Calculated properties

At the TASK level, interstitial H near the interface of amorphous Al2O3 on amorphous SiO2 (1.5 Å into the amorphous SiO2 from interface 2, bonded to 1 O at charge +1, bonded to 1 Al at charge -1) (remark: one site in one model; a metastable level in HSE06; its depth differs with its charge; the same calculation in HSE06 missed its lab check) shows a 0/-1 CTL referenced to the VBM of amorphous Al2O3 of 0.87 eV.